Compound & Case & Theory & Remark & Stable charge state across the 4H-SiC band gap [e] \\
\hline
Si3≡C• + SH near the polar-face SiO₂/4H-SiC interface & 1.0 Å into the 4H-SiC from its (0001̄) carbon-face interface with SiO₂ (interface 2) & r2SCAN & one site in one model; shallow levels aren't counted; a lower structure may be missing; its depth differs with its charge & 0.00 \\